When Mg2BiSbO6 in R-3 is calculated with SevenNet-0 (machine-learned potential), the lowest optical phonon frequency at Γ (imaginary shown as negative) is 92.51 cm-1. When B2 TiCo in Pm-3m (+2.25% shear deformation between [001] and [110]) is calculated with MEAM (force field) (remark: without LO-TO splitting), the top zone-centre optical mode is 318 cm-1. We ran r2SCAN meta-GGA on In3Al2As3P2 in R3m and found that its lowest optical phonon frequency at Γ (imaginary shown as negative) is 36.14 cm-1, its κl,avg (300 K) is 17.21 W m⁻¹ K⁻¹, its lattice contribution to the thermal conductivity normal to the c axis at 300 K is 20.29 W m⁻¹ K⁻¹ and its average lattice thermal conductivity of the isotopically pure crystal at 300 K is 17.23 W m⁻¹ K⁻¹. We ran r²SCAN+rVV10 on TiAg in Pmma and found that its average DOS within approximately ±0.2 eV of the Fermi level is 0.734 states/eV per atom, its avg. Fermi velocity vF is 3.900 10⁵ m/s, its near-EF spin polarization is -1.37 % and its maximum local spin moment is 1.124 Bohr magnetons. We ran r2SCAN meta-GGA on BaBiO2Cl in I4mm and found that its lowest optical phonon frequency at Γ (imaginary shown as negative) is 75.48 cm-1, its mean clamped-ion dielectric constant is 4.309, its directionally averaged long-wavelength refractive index is 2.076 and its linear birefringence (e-ray index minus o-ray index) is -0.226. When ScCu4In in F-43m (+0.8% [001] uniaxial strain) is calculated with HSE06 hybrid DFT (remark: without LO-TO splitting), the top zone-centre optical mode is 291 cm-1. We ran optB88-vdW on Zn3AlO4 in I-42m and found that its average DOS within approximately ±0.2 eV of the Fermi level is 0.104 states/eV per atom. When BaAl2O4 in C2 (-3.6% uniaxial strain along [001], other dimensions held) is calculated with DFT (PBEsol), the calculated Eg is 4.4 eV. Experiment gives unstrained BaAl2O4 (P63) a band gap of 5.8 eV (approximate). We ran rVV10 on HSbS2 in C2/m (+2.4% biaxial strain in (010), no Poisson relaxation) and found that its lowest optical phonon frequency at Γ (imaginary shown as negative) is -28.32 cm-1. When TiAs2O6Cl2 in P-3 is calculated with SCAN+rVV10, the electron effective mass is 2.38 m₀. We ran r2SCAN meta-GGA on LaNi in Cmcm and found that its average volume per atom is 23 Å³/atom. We ran DFT (PBEsol) on In2SnPb in I-4m2 and found that its average volume per atom is 27 Å³/atom.